DFT results

Compound  Symmetry  Theory  Remark  ΔE_mix vs. Pm-3m Ba3PbO and Pm-3m Ca3PbO [meV/atom]
Ba2CaPbO  P4/mmm, no. 123  revPBE+D3(BJ)  doubtful: the cell and its end members may not have kept one structure  75.81